Computed values

Th3In5 (space group Cmcm), Pb substituting for In (site 2 of 3), 1 in 20 | r²SCAN | substitutional energy 0.24 eV
HfZr3N4 (space group P-6m2), O substituting for N (next to 3 Hf and 3 Zr), 1 in 16 | SevenNet-0 (machine-learned potential) | substitutional energy -1.52 eV
Al2InAsSb2 (space group I-4m2), (1 0 0) slab, 8.6 Å film | LAK | IP 4.86 eV
ordered Ga0.5Al0.5N (space group P4/mmm), neutral gallium vacancy (V(Ga)), under +0.8% of biaxial strain in the (001) plane, 32-atom cell | GGA-PBEsol (remark: doubtful: the moment doesn't fit the electron count, so bands are partly filled on this k-mesh) | calculated largest energy gap near the Fermi level 1.109 eV | calculated occupied-unoccupied gap 0.000 eV
epsilon-tantalum mononitride (space group P-62m), (10-10) slab, 10.6 Å film | GGA-PBE | surface energy per unit area 3.28 J m⁻²
hexagonal lanthanum(III) oxide, (11-20) slab, 5.9 Å film | GGA-PBE | EA 1.32 eV; vs observed: La2O3 (P-3m1): electron affinity 1.9 eV
WNb (space group Cmmm), (1 0 0) slab, 8.0 Å film | PET-MAD-S 1.6 (machine-learned potential) | surface energy per unit area 3.31 J m⁻²
Al4P2AsSb (space group R3m) | r²SCAN | unit-cell edge length a 4.027 Å | unit-cell parameter c 39.60 Å | ρ 3.284 g/cm³ | mean nearest-neighbour (NN) spacing 2.423 Å | minimum interatomic distance 2.371 Å
manganese monoarsenide (space group Pnma), (1 0 0) slab, 10.8 Å film | GGA-PBEsol | DOS within ~0.2 eV of EF 0.535 states/eV per atom | spin polarization around the Fermi energy -28.97 % | maximum local spin moment 3.039 μ_B
WTa (space group Pm-3m), (1 1 0) slab, 9.2 Å film | GGA-PBE | DOS within ~0.2 eV of EF 0.849 states/eV per atom
elemental gallium (space group R-3m), (0001) slab, 6.1 Å film | PET-OMat-S (machine-learned potential) | surface energy per unit area 0.40 J m⁻²; vs observed: Ga (Cmce): mean surface energy 0.77 J/m² (293 K)
ordered Sn0.5Ge0.5Se (space group P2_1/m), two-dimensional crystal, 2 layers | rev-vdW-DF2 | IP 4.90 eV